DFT results

Q: What does DFT-HSE06 give for Pb2LiCuS2F2 [P-4m2]?
A: The average volume per atom is 17 Å³ per atom.

Q: What does rev-vdW-DF2 give for InGa2TeSe2 [P3m1] (ε_biax = +2% in the (0001) plane)?
A: The average volume per atom is 29 Å³ per atom.

Q: What does PBEsol+DMFT give for CrAl [Fd-3m]?
A: The calculated energy band gap is 0.0 eV.

Task: estimate the r2SCAN+rVV10 result for Sc4GeAsTe2 [P2/m].
Answer: density of states N(E) averaged over approximately EF ± 0.2 eV 0.317 states/eV per atom

Task: estimate the r2SCAN+D3(BJ) result for Sn4O4TeS3 [I4mm].
Answer: ΔHf -0.8 eV/atom

Q: What does PBEsol+D3 give for SrGeF [R-3m]?
A: The average volume per atom is 20 Å³ per atom.

Q: What does PET-MAD-S 1.6 (machine-learned potential) give for V12SnAs3 [Fm-3]?
A: The average volume per atom is 14 Å³ per atom.

Q: What does DFT (LDA) give for Li2HPS4 [P1] (uniaxial [100] strain of -3%, laterally clamped)?
A: The calculated minimum direct energy gap is 2.594 eV.

Task: estimate the DFT-HSE06 result for Mo2CrN [P6_3/mmc].
Answer: density of states N(E) averaged over approximately EF ± 0.2 eV 0.329 states/eV per atom, spin polarisation near the Fermi level 56.79 % and maximum site-projected spin moment 3.521 Bohr magnetons

Q: What does vdW-DF-cx give for Fe2Co4Si3Ge [Pmm2]?
A: The net magnetic moment μ is 0.4 μB per atom.

Task: estimate the DFT-HSE06 result for LaHgGa2Al4 [P4/mmm] (remark: doubtful: it includes the strain energy of another functional's geometry).
Answer: ΔHf -0.3 eV/atom

Task: estimate the DFT-HSE06 result for Zn3SnHg2S6 [P1] (uniaxial strain ∥ [100]: -1.2%).
Answer: longest center-to-vertex distance in the Sn coordination polyhedron 2.912 Å and avg. transverse strain εT 0.498 %

Task: estimate the DFT-PBEsol result for RuIrNi3Al5 [P4mm] (under biaxial strain of +3% in the (001) plane, other dimensions fixed).
Answer: calculated energy band gap 0.0 eV

Q: What does DFT-PBEsol give for ZnCdSeTe [P3m1]?
A: The mass per unit volume is 5.682 g/cc, the mean nearest-neighbor separation is 2.540 Å, the lattice constant a is 4.292 Å, the cell length c is 7.041 Å and the mean distance d_avg of the 4 nearest atoms from the Zn site is 2.584 Å.

Task: estimate the rVV10 result for Cd2SeTe [P3m1] (sheared by +4.5% between the [0001] and [11-20] axes) (remark: doubtful: the gap is so narrow that the bands may be crossed or inverted).
Answer: calculated energy band gap 0.0 eV

Task: estimate the PET-OMat-S (machine-learned potential) result for NaFe2Sb2 [I4/mmm].
Answer: single-crystal elastic constant C44 7.86 GPa and Poisson's ratio (Voigt–Reuss–Hill average) 0.350

Q: What does DFT-r2SCAN give for Lu3BiO6 [R-3]?
A: The average volume per atom is 15 Å³ per atom.

Q: What does WC give for Li2CaAg2Sb2 [R-3m] (remark: doubtful: it includes the strain energy of another functional's geometry)?
A: The ΔHf is -0.6 eV/atom.

Task: estimate the DFT-r2SCAN result for delta-U2Ti.
Answer: softest optical mode frequency at q = 0 (negative if unstable) 125.9 cm⁻¹

Task: estimate the DFT-r2SCAN result for AgAu5In4Sb4 [P-1].
Answer: average volume per atom 24 Å³ per atom

Q: What does DFT-HSE06 give for LiZrPtGa [F-43m]?
A: The strong-absorption onset (α = 10 μm⁻¹) is 2.417 eV, the reflectance R at λ = 589 nm is 42.48 %, the 589 nm refractive index is 4.744, the 193 nm refractive index is 2.551 and the imaginary refractive index (193 nm) is 2.547.

Task: estimate the SevenNet-l3i5 (machine-learned potential) result for TiInF6 [R-3m] (remark: doubtful: the cell is unstable against strain in DFT).
Answer: single-crystal elastic constant C11 -54.35 GPa, single-crystal elastic constant C12 199.3 GPa, single-crystal elastic constant C13 50.84 GPa, single-crystal elastic constant C33 86.97 GPa and single-crystal elastic constant C44 -24.48 GPa

Q: What does vdW-DF2 give for PbSnMgTe3 [Imm2] (ε_biax = +1% in the (100) plane)?
A: The average volume per atom is 36 Å³ per atom.

Q: What does DFT-r2SCAN give for Zn3SnCd6S2Te8 [P1]?
A: The ΔHf is -0.5 eV/atom.